DFT results

Calculations on copper monoselenide (CuSe) (P4/nmm, No. 129) (+2.4% biaxial strain in the (001) plane, other dimensions held) with LDA yield a DOS within ~0.2 eV of EF of 0.688 states/eV per atom, an E_strain of 7.222 meV atom⁻¹ and an average in-plane stress (tensile positive) of 2.533 GPa.
With LDA, we obtain for diamond-cubic germanium (Fd-3m, No. 227) a theoretical Vickers hardness (Hv, empirical model) of 7.317 GPa, an aggregate compressional wave velocity VP of 5.051 km/s, a transverse acoustic velocity vT in polycrystalline form of 3.015 km/s and a Debye temperature from elastic constants of 351.3 K. Measurements on Ge (Fd-3m) find a microindentation hardness of 7.644 GPa, a longitudinal speed of sound of 5.41 km/s, a transverse speed of sound of 3.2 km/s (cubic) and a Debye temperature of 374 K (diamond, 300 K).
With PET-MAD-S 1.6 (machine-learned potential), we obtain for Pb4Se3Te (C2/m, No. 12) (+1.5% biaxial strain in the (100) plane) an E_strain of 2.227 meV atom⁻¹ and an average in-plane stress (tensile positive) of 0.750 GPa.
Calculations on TiSi2O6 (C222, No. 21) (-2.4% uniaxial strain along [010]) with GGA-PBE yield an atomic volume of 15.9 A^3/atom.
Calculations on Ir3Co7 (P3m1) (at 5 GPa) with LDA yield a DOS within ~0.2 eV of EF of 1.112 states/eV per atom, an electron spin polarization in an energy window around EF of -12.24 % and a max. atomic spin moment ms of 1.576 Bohr magnetons.
With r²SCAN, we obtain for Cr3AgN (P-4m2, No. 115) a theoretical band gap of 0.00 eV.
With GGA-PBEsol, we obtain for a nanosheet of HZO (HfZrO4) (-1% uniaxial strain in its plane, at right angles to a shortest lattice vector) an E_strain of 1.668 meV atom⁻¹ and a 2D uniaxial stress σ (positive in tension) of -1.629 N/m.
With GGA-PBEsol, we obtain for LiNbF3 (P63/mmc) a lattice parameter a of 5.634 angstrom, a lattice constant c of 6.322 angstrom, a density of 2.998 g/cm3 and an avg. NN distance rNN of 1.871 angstrom.
With GFN1-xTB (tight binding), we obtain for brookite TiO2 (Pbca) (+0.5% biaxial strain in the (001) plane) (remark: doubtful) an electron effective mass m* of 2.82 m_e. When unstrained TiO2 (anatase, I41/amd) is measured, the electron mass is 1 m_e (single crystal).
With GGA-PBE, we obtain for SnGeSi6 (P-42m) (at 2 GPa) (remark: without LO-TO splitting) an ω_max(Γ) of 472 cm⁻¹.
With revPBE, we obtain for SnSi3C4 (Amm2, No. 38) (+3% uniaxial strain along [001]) a theoretical band gap of 0.70 eV.
With r²SCAN, we obtain for half-Heusler HfNiSi (+3% biaxial strain in the (001) plane) a theoretical direct gap Eg,dir of 1.309 eV.